Calculated properties

LDA+SOC predicts that In4Sb3Bi (P-43m, No. 215) (+3% (001) biaxial strain) has a strain-induced change in total energy of 10.12 meV atom⁻¹ and a direction-averaged in-plane stress σ_ip (positive for tension) of 1.522 GPa.

PBEsol gives strontium zirconate (SrZrO3) (Pnma, No. 62) (-1% (001) biaxial strain) a lowest ω_opt(Γ) (< 0 if imaginary) of 92.04 cm-1, an average high-frequency dielectric constant of 4.670 and an orientationally averaged refractive index in the long-wavelength limit of 2.161.

r2SCANh predicts that Al4NP2As (Pm, No. 6) has a calculated electronic band gap of 0.70 eV.

r2SCAN predicts that AlGaIn2P4 (Cm, No. 8) (-3.6% (100) biaxial strain) has an atomic volume of 21.8 A^3/atom.

HSE06 predicts that AgPd4Sr (F-43m, No. 216) has a calculated electronic band gap of 0.00 eV.

PBEsol predicts that lithium hexafluorotitanate (Li2TiF6) (P-31m, No. 162) (shear strain of +3.38% between the [0001] and [1-100] directions) (remark: without LO-TO splitting) has a maximum zone-center phonon frequency (no LO-TO splitting) of 593 cm-1.

SG4 gives B19 TiPt (Pmma) (remark: without LO-TO splitting) a maximum zone-center phonon frequency (no LO-TO splitting) of 262 cm-1.

PET-MAD-S 1.6 (machine-learned potential) gives vanadium diphosphide (VP2) (C2/m, No. 12) (-1.6% axial strain in the [001] direction) (remark: without LO-TO splitting) a maximum zone-center phonon frequency (no LO-TO splitting) of 433 cm-1.

r2SCAN predicts that Ag2LiSbS4 (I-4, No. 82) (+1% strain along the [110] axis, no transverse cell relaxation) (remark: without LO-TO splitting) has a maximum zone-center phonon frequency (no LO-TO splitting) of 356 cm-1.

MACE-MPA-0 (machine-learned potential) predicts that AuNiTe (F-43m, No. 216) has a lowest ω_opt(Γ) (< 0 if imaginary) of 88.71 cm-1.

rVV10 predicts that BiSb3P4S4 (P1, No. 1) has an atomic volume of 27.2 A^3/atom.

HISS predicts that Y3ScO6 (R-3) has a calculated electronic band gap of 7.04 eV.

PET-MAD-S 1.6 (machine-learned potential) gives Zn3CuAgLa (P-6m2, No. 187) a lowest ω_opt(Γ) (< 0 if imaginary) of 76.89 cm-1.

LDA predicts that Hf4CO3 (P4/mmm, No. 123) (using the Hf4CN3 cell parameters) has a D(E) averaged from about 0.2 eV below to about 0.2 eV above E_F of 0.383 states/eV per atom.

LDA (VWN) predicts that SnBaTe (P-6m2, No. 187) has a basal-plane resistivity scaling figure of merit (ρ_0λ) of 21.68 10⁻¹⁶ Ω m² and a c-axis resistivity scaling figure of merit (ρ_0λ) of 17.61 10⁻¹⁶ Ω m².

PBEsol gives InSiCN (P3m1, No. 156) a lowest ω_opt(Γ) (< 0 if imaginary) of 156.3 cm-1, an average high-frequency dielectric constant of 7.335, an orientation-averaged phonon thermal conductivity at 300 K of 117.8 W m⁻¹ K⁻¹, a κ_ph(300 K) perpendicular to the c axis of 132.0 W m⁻¹ K⁻¹, a Tr(κ_L)/3 at 300 K with zero isotopic mass variance of 121.8 W m⁻¹ K⁻¹ and an orientationally averaged refractive index in the long-wavelength limit of 2.708.